Computed values

## tetragonal Sc6Rh8Pb3 in P4/mmm, tetragonal
r2SCAN meta-GGA results
net magnetization: 0.00 μB/atom

## MgZr2Nb2Al5 in R-3m, compare: mixture
DFT (PBEsol) results
V_PBEsol: 17.45 Å³/atom
E_f (PBEsol): -0.356 eV/atom

## cubic La3AsTe3 in P213, cubic
r2SCAN meta-GGA results
bulk modulus K: 55 GPa

## monoclinic YbOs2P2 in P21/m, monoclinic
r2SCAN meta-GGA results
ΔEf: -0.72 eV/atom

## tetragonal Cd2ZnBeTe4 in I-4, tetragonal
the study of doping limits (r2SCAN, against HSE06's band edges) results
Fermi-level limit for hole doping, measured upward from the top of the valence band: -0.41 eV
CBM energy minus n-type Fermi-level pinning energy: 0.41 eV

## Pt5GaAs in P4/mmm, (001) surface
r2SCAN meta-GGA results
remark: on (001), with the saddle 0.38 eV below the gas
dissociative adsorption barrier of gas-phase H2S (r2SCAN): 0.00 eV

## orthorhombic Be6BPO4N4 in Pmn21, orthorhombic
r2SCAN+rVV10 results
ΔEf: -2.12 eV/atom

## rhombohedral LaCeN2 in R-3m, rhombohedral, dilute O impurity
r2SCAN meta-GGA results
solution energy of O on the N site: -6.37 eV
ΔH_sol(O on N site) at saturation: 0.15 eV
misfit volume of substitutional oxygen on the nitrogen sublattice: -1.8 Å³

## monoclinic BiNbO5 in Cc, monoclinic
r2SCAN meta-GGA results
bulk modulus K: 108 GPa

## triclinic K3Co2TaN4 in P-1, triclinic
HSE06 hybrid DFT results
theoretical direct band gap: 1.98 eV

## monoclinic Mg2SnSiP4 in Pc, monoclinic, (100) surface
r2SCAN+rVV10 results
E_surf: 0.87 J/m2

## cubic PtSiS in P213, cubic, start: r²SCAN
GW (G0W0@r2SCAN) results
theoretical E_gap: 1.98 eV

## triclinic Cu4Al4Si7Se10S8 in P1, triclinic
r2SCAN meta-GGA results
theoretical E_gap: 1.57 eV

## Mn8Sb16O33 in P1
r2SCAN+U results
theoretical E_gap: 0.82 eV

## tetragonal double perovskite barium yttrium tantalate
r2SCAN meta-GGA results
ΔEf: -3.48 eV/atom

## tetragonal Sr4LaBiSe4 in I4/m, tetragonal
r2SCAN meta-GGA results
net magnetization: 0.00 μB/atom

## HfSiO4 in I41/amd
TASK results
theoretical Eg,dir^TASK − Eg,fund^TASK: 0.33 eV

## rhombohedral Ac2InAlO6 in R-3, rhombohedral
r2SCAN meta-GGA results
ΔEf: -3.16 eV/atom

## hexagonal zirconium tribromide in P63/mcm, hexagonal
r2SCAN+rVV10 results
mean atomic volume: 30.6 Å³/atom

## LaLu(BO3)2 in P21/m
HSE06 hybrid DFT results
theoretical direct band gap: 6.13 eV

## trigonal PtTe5 in P-3m1, trigonal
r2SCAN+D4 results
shear modulus: 21 GPa
Young's modulus (Y): 52 GPa

## tetragonal La3ScS in P4/nmm, tetragonal
r2SCAN+rVV10 results
bulk modulus K: 43 GPa

## tetragonal lithium hydroxide in P4/nmm, tetragonal
the RPA on parting layers (on PBEsol's orbitals, with r2SCAN+D4's spacing and relaxation) results
RPA interlayer binding energy: 8.9 meV/Å^2

## monoclinic Ca3SiF10 in C2/m, monoclinic
r2SCAN meta-GGA results
ΔEf: -3.84 eV/atom

## trigonal Cs6Pb6Ti4Si2O21 in P-31m, trigonal
DD-r2SCANH with spin-orbit coupling results
theoretical E_gap: 5.41 eV

## orthorhombic GaBAs2 in Pna21, orthorhombic
r2SCAN meta-GGA results
ΔEf: -0.17 eV/atom

## trigonal magnesium pyrovanadate in P-3, trigonal
r2SCAN+rVV10 results
shear modulus: 55 GPa
Young's modulus (Y): 130 GPa

## monoclinic SrTi3O7 in P21/m, monoclinic
r2SCAN meta-GGA results
calculated density: 4.25 g/cm3
energy relative to competing phases: 4 meV atom⁻¹
atomization energy per atom: 6.63 eV/atom

## zinc-blende gallium nitride
r2SCAN meta-GGA results
ΔEf: -0.65 eV/atom
expt.: GaN (P63mc): formation enthalpy -160 kJ/mol

## Sr2LaN2Cl in P-3m1
HSE06 hybrid DFT results
theoretical E_gap: 2.02 eV

## monoclinic Mg18Cd5SnTe24 in P2, monoclinic, (11-1) surface
r2SCAN meta-GGA results
E_surf: 0.41 J/m2

## orthorhombic Co4Ni5Zn in Cmmm, orthorhombic
r2SCAN meta-GGA results
ΔEf: -0.04 eV/atom